## ordered GeSe0.25S0.75 (space group P-1), F at an interstitial site (F_i), ordered alloy
r²SCAN+rVV10 with HSE06 band edges results
remark: a lower state may be missing; such peaks were too low in GaN
PL band maximum ħω_max for radiative capture of a CBM electron in charge state 0: 0.42 eV

## ordered Ga0.75Al0.25P (space group P-43m), Al-site Cr (Cr_Al), ordered alloy
r²SCAN with HSE06 band edges results
remark: such peaks were too low in GaN; this method missed its lab check on levels
peak emission energy Eem for hole capture at charge -1 (if radiative): 1.19 eV

## ZrSiO4 (space group I4_1/amd), Si-site Sr (Sr_Si)
r²SCAN with HSE06 band edges + a polaron self-interaction correction results
remark: a charge may not be stable; such peaks were too low in GaN
PL band maximum ħω_max for radiative capture of a CBM electron in charge state -1: 2.24 eV

## zinc-blende ZnS (space group F-43m), Zn-site As (As_Zn)
r²SCAN with HSE06 band edges results
remark: such peaks were too low in GaN
peak emission energy Eem for hole capture at charge 0 (if radiative): 1.14 eV